Simulation summary

MnCo in #59
functional: PET-OMat-S (machine-learned potential)
E_f: 0.05 eV per atom

nickel monosilicide in #59, ε_[100] = -1.5%, uniaxial
functional: DFT (r2SCAN)
longest Si–neighbour distance in the first coordination sphere: 2.368 Å
avg. transverse strain ε_T: 0.527 %

MoBiCrSb3 in #6, ε_[100] = -2.4%, uniaxial
functional: DFT-PBEsol
DOS near E_F (about ±0.2 eV): 0.830 states/eV per atom
spin polarization ratio near the Fermi energy: -16.41 %
maximum spin magnetic moment on a single atom: 2.547 μ_B
strain energy per atom: 3.861 meV per atom
applied uniaxial stress (σ > 0 for tension): -2.140 GPa

ordered Y3Sc0.5In0.5N4 in #10
functional: PBE+rVV10L
remark: doubtful: it includes the strain energy of another functional's geometry
E_f: -1.57 eV per atom

ordered Sn2.5Ge0.5C2 in #160, 20 GPa
functional: DFT-PBEsol
relative volume variation: -14.07 %

InB7N8 in #187
functional: vdW-DF2
remark: doubtful
DOS near E_F (about ±0.4 eV): 0.055 states/eV per atom

ordered Ge0.25Si0.75 in #156, ε_[0001] = +1.6%, uniaxial
functional: DFT-PBE
avg. transverse strain ε_T: -0.207 %

Zn2Ta in #65, ε_[001] = -1.6%, uniaxial
functional: DFT-PBEsol
volume: 14.9 Å³/atom

Ga3Te2S in #164, P-3m1 ordered phase, 33% dissimilar pairs
functional: WC
DOS near E_F (about ±0.4 eV): 0.408 states/eV per atom

LuYO3 in #156, P3m1 ordered phase, 17% dissimilar pairs
functional: vdW-DF-cx
remark: doubtful: it includes the strain energy of another functional's geometry
E_f: -3.85 eV per atom

kieserite-type MgH2SeO5 in C2/c, +3% uniaxial strain along [010], other dimensions held
functional: PBE+D3(BJ)
calculated bandgap energy: 3.19 eV

Hf2ZrGeO8 in Amm2
functional: DFT-PBEsol
E_f: -2.96 eV per atom

1T-titanium(IV) telluride in #164, biaxial ε_∥ = -2.4%, (0001) plane
functional: vdW-DF2
wavenumber of the lowest-lying optical phonon at the Brillouin zone centre (negative if imaginary): 87.93 cm-1

SnGaIn10 in #5
functional: AM05
DOS near E_F (about ±0.4 eV): 0.442 states/eV per atom

ordered Cd0.25Zn0.75Te in #38
functional: DFT-PBEsol
calculated bandgap energy: 0.90 eV

dicobalt silicide in #225, ferromagnetic configuration
functional: DFT-PBE
cell length a: 5.271 Å
density: 6.620 g/cc
average distance from each atom to its closest neighbor: 2.282 Å
measured: Co2Si (Pnma): density 7.28 g/cm³ (273 K)